Task: estimate the PBE+rVV10L result for TaTiPN (I-4m2) (remark: doubtful: it includes the strain energy of another functional's geometry).
Answer: energy of mixing from TaTiN2 and TaTiP2 in the P4/mmm structure 298.6 meV/atom

Q: What does SevenNet-0 (machine-learned potential) give for Ta2Ti2P3N (I4/mmm) (remark: doubtful: the cell and its end members may not have kept one structure)?
A: The energy of mixing from TaTiN2 and TaTiP2 in the P4/mmm structure is 130.4 meV/atom.